DFT results

[r2SCAN meta-GGA] peroxide defect (q = +2) formed by hole self-trapping in amorphous In-Zn oxide with In:Zn = 1:5, average of sites at the valence band top, E_F set to the conduction band minimum, perfect film as the energy zero (remark: a learned potential made the glass; not checked against measurements, and a related check on crystals missed): E_f (q = +2) = 2.42 eV
[scalar-relativistic PBE0] Zr + Ta system (two neutral atoms in free space), ΔE = E_pair − ΣE_atom, lowest electronic state identified (remark: not checked against measurements; lacks spin-orbit coupling, which matters here): interaction energy at a separation of 1.8 Å = -0.151 eV, interaction energy at a separation of 2 Å = -2.666 eV
[HSE06-D3(BJ)//r²SCAN+rVV10] MgCl2(s) in R-3m, etch reaction MgCl2(s) + 2 NMe3(g) → MgCl2(NMe3)2(g) (remark: only r2SCAN+rVV10 has a lab check's verdict): net reaction energy per atom removed = 0.16 eV
[optB88-vdW//r²SCAN+rVV10] clean (110) facet of W, reaction Hf(NMe2)4 → C8H23HfN4* + H* (by C-H scission; Hf(NMe2)4 = tetrakis(dimethylamido)hafnium) at a full inhibitor layer of trimethoxy(phenyl)silane (bound by SiPh(OMe)3 → SiC9H13O3* + ½ H2; 1.3 per nm²), surface cell area 1.48 nm² (remark: not checked against measurements): transition-state energy relative to the separated reactants = -0.28 eV, E_TS − E_IS, with the adsorbed state as initial state (IS) = 1.02 eV, TS energy on the inhibited surface relative to that on the uninhibited surface, each at its best site = 2.64 eV
[HSE06 hybrid DFT] ferroelectric orthorhombic zirconia, W substituting for Zr (remark: spin-orbit coupling matters here, and is left out; less sure for a partly filled d or f shell; a charge may not be stable; the carriers may be the host's own; the host's gap may be too narrow): charge-state transition level (3-/4-) referenced to the VBM = 5.38 eV, charge-state transition level (3-/4-) under the CBM = 0.15 eV
[RPBE//r²SCAN+rVV10] S/Mo(100) with 10.1 S atoms nm⁻² adsorbed on the originally clean surface, reaction 1/2 S2(g) → S(surface), 0.79 nm² supercell (remark: r2SCAN+rVV10 missed its lab check; r2SCAN+rVV10's magnetism here may be an artefact): integral reaction energy at this coverage, averaged from zero coverage = -2.97 eV, mean energy change of the reaction on going from 7.6 nm⁻² to this coverage = -2.41 eV
[HSE06 on r²SCAN geometries] silicon in No. 227, Fe on Si's site at the 30° Shockley partial, Burgers vector 1/6⟨112⟩, line along ⟨110⟩, glide plane (111), core structure: glide set, with its core atoms paired along the line, one defect per 15.4 Å of line (remark: the same calculation in r2SCAN missed its lab check): segregation energy to the dislocation with E_F at VBM + 0.16 eV, sign chosen so that positive means attraction = 0.93 eV, segregation energy to the dislocation with E_F at VBM + 1.11 eV, sign chosen so that positive means attraction = 0.85 eV
[HSE06 on r²SCAN geometries] amorphous In-Ga-Zn oxide (In:Ga:Zn = 5:1:3), In atom (neighbours O at 2.08, 2.12, 2.14, 2.16 and 2.20 Å; nearest metal Zn at 3.10 Å; 2.26 Å from the defect) at an O vacancy (charge +1; the missing O was bonded to 1 In, 1 Ga and 1 Zn; nearest metals Ga at 1.6 Å, Zn at 1.7 Å, In at 2.3 Å, Zn at 3.4 Å and In at 3.5 Å) (remark: a learned potential made the glass; it may ionize in a larger cell; this form is never the stable one in HSE06): N_s↑ − N_s↓ in the atom's PAW sphere = -0.001 electrons, p spin population ρ_p inside the atom's PAW sphere = 0.000 electrons, local d spin magnetization in the PAW sphere = 0.002 electrons
[RPBE] the La adatom on Si-terminated ThSi2-type LaSi2(101), ideal cut (remark: the same calculation in r2SCAN missed its lab check on pure metals' adatoms; its lowest form is Si vacancy plus Si adatom plus La adatom; a lower path may exist; a lower form of the defect may exist; another, rearranged cut of this plane is lower; this ideal face wouldn't be stable in equilibrium): migration energy along [010] = 1.77 eV, diffusion barrier along [010] measured from the lowest-energy metastable state on the pathway = 1.03 eV, saddle-point energy for hopping along [010], referenced to the unreconstructed defect = 0.96 eV, migration energy perpendicular to [010] = 2.33 eV, migration barrier across [010] relative to the lowest metastable state on the path = 1.51 eV, E_TS − E(unreconstructed defect) for migration across [010] = 1.53 eV
[r2SCAN meta-GGA] arsenic-doped 4H-SiC (P6_3mc) containing 1.3×10²¹ cm⁻³ of substitutional As_Si (2.78% of that sublattice), ordered array of neutral impurities on quasi-cubic (k) sites, 4 nearest-neighbor C, pure host's r2SCAN lattice, local symmetry 3m, spin-orbit coupling neglected (remark: the same calculation in HSE06 missed its lab check; another form is close in energy, and other methods may prefer it): E_F − E_V = 2.922 eV, m*_opt (electrons) = 0.458 m₀, unscreened plasma energy ħω_p = 2.01 eV
[harmonic transition-state theory on r²SCAN+rVV10//rev-vdW-DF2] loss of one H atom from adsorbed CH3C(O)CH2O to the Cu(111) surface, leaving CH2C(O)CH2O* and H* (remark: the same calculation in rev-vdW-DF2 missed its lab check on barriers): decadic logarithm of the forward rate coefficient in s⁻¹ at 200 °C = 1.5, decadic logarithm of the forward rate coefficient in s⁻¹ at 300 °C = 3.3, decadic logarithm of the forward rate coefficient in s⁻¹ at 400 °C = 4.6, log10 k_b (s⁻¹ per site, unit coverages) at 300 °C = 5.6
[r2SCAN meta-GGA] α-gallium oxide, Mo at an interstitial site (remark: the guest may have taken a host atom's site): nearest-neighbour distance d_NN of Mo (neighbour: O), charge +6 = 1.76 Å, nearest-neighbour distance d_NN of Mo (neighbour: O), charge +5 = 1.81 Å, nearest-neighbour distance d_NN of Mo (neighbour: O), charge +4 = 1.90 Å, nearest-neighbour distance d_NN of Mo (neighbour: O), charge +3 = 2.04 Å
[r2SCAN meta-GGA] amorphous InGaZnO4, O atom (bonded to 3 In and 1 Ga; 3.04 Å from the defect) at interstitial H (charge +1; as a hydroxyl; nearest metals Ga at 2.4 Å, In at 2.5 Å, In at 2.7 Å, In at 2.9 Å and In at 3.0 Å) (remark: not checked against measurements; a learned potential made the glass; without the cell's charged background, about 0.2 eV higher per unit of positive charge; with the core hole its sign may differ): initial-state oxygen 1s core-electron binding energy minus its mean value in the film without defects = 0.32 eV, initial-state O 1s core-level binding energy shift relative to the same atom in the defect-free structure = 0.20 eV
[DFT (PBEsol)] polar Pca2₁ Hf0.5Zr0.5O2 containing Ca on 3.12% of cation sites together with compensating O-site vacancies on 1.56% of O sites, (001) film, -2% biaxial strain, Zr16Hf15CaO63 SQS cell, homogeneous polarization switching with polar and spacer layers interchanged (remark: not checked against measurements): transition-state energy for polarization switching, relative to the initial polar state = 55.9 meV per formula unit, total energy change on polarization reversal with the dopant configuration frozen = 23.3 meV per formula unit, P_s = ΔP/2 along the c axis = 55.5 μC cm⁻²
[PBE0-D3(BJ)] gas-phase reaction GaMe2(NHEt) → GaMe2 + NHEt: d(Ga-N) to the leaving ligand in the reactant = 1.818 Å, summed Wiberg-Mayer bond order to the departing ligand = 1.03, relaxed force constant of the bond that breaks = 355 N/m, net Bader charge on the leaving group in the reactant = -0.56 e, electronic dissociation energy to frozen fragments = 372 kJ mol⁻¹
[HSE06 hybrid DFT] α-Al2O3 in R-3c, Ge on Al's site next to a vacancy of O, charge -2, spin 1/2, about C1 symmetry, nucleus: Al with 5 O at 1.84 to 2.03 Å, 2.68 Å from the atom with the most spin (remark: the isotropic part lacks core polarization): ²⁷Al isotropic hyperfine coupling constant = 69.5 MHz, ²⁷Al anisotropic hyperfine constant b (A∥ = a + 2b) = 5.54 MHz